DFT results

At the r2SCAN level, tetragonal TbCu₄Al₈ in I4/mmm shows a Re(ε) at 633 nm of -3.0 and an imaginary part of the dielectric constant at a wavelength of 633 nm of 33.
At the r2SCAN shifted to the HSE06 gap level, Ca2LuNbO6 in P21/c shows a RI at 589 nm (55° from the c axis) of 2.06, a real part of the refractive index at 589 nm with the electric field 21° off the a axis of 2.08 and a b-axis refractive index at 589 nm of 2.08.
At the r2SCAN level, KBeScS$_{3}$ in Cmcm, no. 63 shows a potassium 3p occupation number per atom of 6.0, a K 3p-band center vs. VBM (occupied states) of -13.11 eV, a scandium 3d occupation number per atom of 1.6, a sulfur 3p occupation number per atom of 4.8 and a S 3p-band center vs. VBM (occupied states) of -2.10 eV.
At the HSE06 level, Ba$_{5}$Mn$_{5}$O$_{14}$ in Ama2, no. 40 shows a calculated E$_{gap}$ of 2.88 eV.